crystal & case & theory & remark & result \\
\hline
amorphous multicomponent oxide with In, Ga and Zn cations in a mole ratio of 3:2:1 & Zn atom (bonded to 4 O at 1.88 to 2.12 Å), defect-free quenched configuration #6 & LAK on r2SCAN geometries & such values missed their lab check; a learned potential made the glass & ⁶⁷Zn quadrupole coupling C_Q (eQV_zz/h) 30.3 MHz \\
gallium zinc oxide (amorphous, 1 Ga per 5 Zn) & Zn atom (bonded to 4 O; 3.68 Å from the defect) at an O vacancy (charge +2; the missing O was bonded to 1 Ga and 2 Zn; nearest metals Ga at 1.8 Å, Zn at 2.1 Å, Zn at 2.5 Å, Zn at 3.2 Å and Zn at 3.6 Å) & LAK on r2SCAN geometries & such values missed their lab check; a learned potential made the glass & ⁶⁷Zn quadrupole coupling C_Q (eQV_zz/h) -26.2 MHz \\
amorphous In-Zn oxide (In:Zn = 1:5) & Zn atom (bonded to 4 O at 1.94 to 2.04 Å), defect-free, quenched sample 6 & r2SCAN with semicore states & such values missed their lab check; a learned potential made the glass & ⁶⁷Zn quadrupole coupling C_Q (eQV_zz/h) 13.1 MHz \\
amorphous Ga-Zn oxide (Ga:Zn = 1:1) & Zn atom (bonded to 3 O; to 4 O without the defect; 3.99 Å from the defect) at an O vacancy (charge +2; the missing O was bonded to 2 Ga and 1 Zn; nearest metals Ga at 1.7 Å, Ga at 2.0 Å, Zn at 2.3 Å, Ga at 2.6 Å and Ga at 2.7 Å) & r²SCAN & such values missed their lab check; a learned potential made the glass & ⁶⁷Zn quadrupole coupling C_Q (eQV_zz/h) 47.3 MHz; asymmetry parameter of the nuclear quadrupole interaction 0.02 \\
amorphous multicomponent oxide with In, Ga and Zn cations in a mole ratio of 1:3:2 & Zn atom (bonded to 4 O; 3.37 Å from the defect) at an O vacancy holding one H (charge +1; as H on metal; the missing O was bonded to 2 Ga and 2 Zn; nearest metals Zn at 1.7 Å, Ga at 1.9 Å, Ga at 2.3 Å, Zn at 2.4 Å and Ga at 3.4 Å) & HSE06 on r2SCAN geometries & such values missed their lab check; a learned potential made the glass; the sign means little, as η is near 1 & ⁶⁷Zn quadrupole coupling C_Q (eQV_zz/h) -25.7 MHz \\
amorphous multicomponent oxide with In, Ga and Zn cations in a mole ratio of 1:3:6 & Zn atom (neighbours O at 2.00, 2.04 and 2.10 Å; H at 1.64 Å; nearest metal Zn at 2.62 Å; 1.64 Å from the defect) at interstitial H (charge -1; as H on metal; nearest metals Zn at 1.6 Å, Zn at 1.7 Å, Zn at 2.9 Å, Zn at 3.1 Å and Zn at 3.2 Å) & r²SCAN & such values missed their lab check; a learned potential made the glass; usually not the lowest form at this charge; includes a lasting rearrangement of the glass & ⁶⁷Zn quadrupole coupling C_Q (eQV_zz/h) -25.3 MHz; asymmetry parameter of the nuclear quadrupole interaction 0.76 \\
indium zinc oxide (amorphous, 1 In per 2 Zn) & Zn atom (neighbours O at 1.96, 1.96 and 2.03 Å; H at 1.62 Å; nearest metal In at 2.80 Å; 1.62 Å from the defect) at an O vacancy holding one H (charge -1; as H on metal; the missing O was bonded to 2 In and 2 Zn; nearest metals In at 1.9 Å, Zn at 2.1 Å, Zn at 2.1 Å, In at 2.2 Å and Zn at 3.5 Å) & LAK on r2SCAN geometries & such values missed their lab check; a learned potential made the glass; it may ionize in a larger cell; metals trap two of the electrons, and in HSE06 such forms are almost never as stable as charge +1; the sign means little, as η is near 1 & ⁶⁷Zn quadrupole coupling C_Q (eQV_zz/h) -17.7 MHz; asymmetry parameter of the nuclear quadrupole interaction 1 \\
amorphous multicomponent oxide with In, Ga and Zn cations in a mole ratio of 1:1:4 & Zn atom (bonded to 4 O; 2.11 Å from the defect) at an O vacancy (charge +2; the missing O was bonded to 1 In, 1 Ga and 2 Zn; nearest metals Zn at 2.1 Å, Zn at 2.3 Å, Ga at 2.3 Å, In at 2.6 Å and Ga at 2.9 Å) & LAK on r2SCAN geometries & such values missed their lab check; a learned potential made the glass & ⁶⁷Zn quadrupole coupling C_Q (eQV_zz/h) 36.8 MHz \\
indium zinc oxide (amorphous, 1 In per 1 Zn) & Zn atom (bonded to 4 O; 2.47 Å from the defect) at interstitial H (charge +1; as a hydroxyl; nearest metals Zn at 2.5 Å, Zn at 2.5 Å, In at 2.6 Å, Zn at 2.9 Å and Zn at 2.9 Å) & HSE06 on r2SCAN geometries & such values missed their lab check; a learned potential made the glass & ⁶⁷Zn quadrupole coupling C_Q (eQV_zz/h) -27.0 MHz \\
gallium zinc oxide (amorphous, 1 Ga per 2 Zn) & Zn atom (bonded to 4 O at 1.93 to 2.05 Å), defect-free quenched configuration #3 & LAK on r2SCAN geometries & such values missed their lab check; a learned potential made the glass & ⁶⁷Zn quadrupole coupling C_Q (eQV_zz/h) 40.6 MHz \\
glassy InGaZnO$_{4}$ & Zn atom (with a share of the trapped electrons; neighbours O at 2.00, 2.11 and 2.12 Å; nearest metal Zn at 2.53 Å; 1.54 Å from the defect) at an O vacancy with one H 3.5 Å away (charge -1; as H on metal; the missing O was bonded to 3 In and 1 Zn; the metals nearest to the vacant site are Zn at 1.5 Å, Zn at 1.7 Å, Zn at 1.8 Å, Zn at 2.4 Å and Zn at 3.2 Å) & HSE06 on r2SCAN geometries & such values missed their lab check; a learned potential made the glass; metals trap two of the electrons, and in HSE06 such forms are almost never as stable as charge +1; includes a lasting rearrangement of the glass & ⁶⁷Zn quadrupole coupling C_Q (eQV_zz/h) -14.8 MHz; asymmetry parameter of the nuclear quadrupole interaction 0.51 \\
indium zinc oxide (amorphous, 1 In per 3 Zn) & Zn atom (bonded to 4 O; 3.94 Å from the defect) at an O vacancy (charge +2; the missing O was bonded to 1 In and 3 Zn; nearest metals Zn at 2.4 Å, In at 2.4 Å, Zn at 2.5 Å, Zn at 2.7 Å and Zn at 2.9 Å) & HSE06 on r2SCAN geometries & such values missed their lab check; a learned potential made the glass; the sign means little, as η is near 1 & ⁶⁷Zn quadrupole coupling C_Q (eQV_zz/h) -23.2 MHz \\
amorphous multicomponent oxide with In, Ga and Zn cations in a mole ratio of 2:1:3 & Zn atom (bonded to 4 O; 3.38 Å from the defect) at interstitial H (charge -1; as a hydroxyl; nearest metals Ga at 2.3 Å, Zn at 2.6 Å, Ga at 2.6 Å, In at 2.8 Å and In at 2.8 Å) & LAK on r2SCAN geometries & such values missed their lab check; a learned potential made the glass; metals trap two of the electrons, and in HSE06 such forms are almost never as stable as charge +1; includes a lasting rearrangement of the glass & ⁶⁷Zn quadrupole coupling C_Q (eQV_zz/h) 20.1 MHz \\
indium zinc oxide (amorphous, 2 In per 1 Zn) & Zn atom (bonded to 4 O; 2.62 Å from the defect) at an O vacancy with one H 3.3 Å away (charge -1; as H on metal; the missing O was bonded to 3 In and 1 Zn; the metals nearest to the vacant site are In at 1.8 Å, In at 1.9 Å, In at 2.0 Å, In at 3.4 Å and In at 3.5 Å) & LAK on r2SCAN geometries & such values missed their lab check; a learned potential made the glass; metals trap two of the electrons, and in HSE06 such forms are almost never as stable as charge +1 & ⁶⁷Zn quadrupole coupling C_Q (eQV_zz/h) 27.0 MHz \\
amorphous In-Ga-Zn oxide (In:Ga:Zn = 4:1:1) & Zn atom (bonded to 4 O; 3.10 Å from the defect) at an O vacancy holding one H (charge -1; as H on metal; the missing O was bonded to 1 In and 2 Ga; nearest metals Ga at 1.6 Å, In at 1.7 Å, Ga at 2.1 Å, In at 3.5 Å and In at 3.6 Å) & LAK on r2SCAN geometries & such values missed their lab check; a learned potential made the glass; it may ionize in a larger cell; metals trap two of the electrons, and in HSE06 such forms are almost never as stable as charge +1; the sign means little, as η is near 1 & ⁶⁷Zn quadrupole coupling C_Q (eQV_zz/h) -21.7 MHz \\
amorphous multicomponent oxide with In, Ga and Zn cations in a mole ratio of 3:1:2 & Zn atom (bonded to 6 O; 3.58 Å from the defect) at an O vacancy (charge 0; the missing O was bonded to 1 In and 2 Zn; nearest metals Zn at 1.7 Å, Zn at 1.8 Å, In at 1.8 Å, In at 3.2 Å and Ga at 3.5 Å) & HSE06 on r2SCAN geometries & such values missed their lab check; a learned potential made the glass & ⁶⁷Zn quadrupole coupling C_Q (eQV_zz/h) 12.2 MHz \\
amorphous In-Ga-Zn oxide (In:Ga:Zn = 1:1:2) & Zn atom (bonded to 4 O; 2.59 Å from the defect) at interstitial H (charge +1; as a hydroxyl; nearest metals Ga at 2.5 Å, Zn at 2.6 Å, Ga at 2.7 Å, In at 2.7 Å and In at 2.8 Å) & r²SCAN & such values missed their lab check; a learned potential made the glass; includes a lasting rearrangement of the glass & ⁶⁷Zn quadrupole coupling C_Q (eQV_zz/h) -23.8 MHz; asymmetry parameter of the nuclear quadrupole interaction 0.25 \\
amorphous multicomponent oxide with In, Ga and Zn cations in a mole ratio of 5:1:6 & Zn atom (bonded to 4 O; 3.51 Å from the defect) at interstitial H (charge -1; as H on metal; nearest metals Zn at 1.7 Å, Zn at 1.9 Å, In at 2.3 Å, Zn at 2.5 Å and Zn at 3.1 Å) & LAK on r2SCAN geometries & such values missed their lab check; a learned potential made the glass; usually not the lowest form at this charge; includes a lasting rearrangement of the glass & ⁶⁷Zn quadrupole coupling C_Q (eQV_zz/h) 21.1 MHz \\